- bare GaN(10-10), surface Ga atom (bonded to 3 N, and to Cl of the adsorbate; 0.2 Å below the adsorbate-free surface's top heavy atom) beside reacted SiMe3Cl (split into C2H6ClSi (on Ga and N) and CH3 (on Ga)), coverage 1.01 per nm²: r2SCAN+rVV10 (remark: other products may be lower) minimum bond distance r_min(Ga–N) 1.81 Å, maximum bond distance r_max(Ga–N) 1.92 Å, d(Ga–Cl_ads) 2.41 Å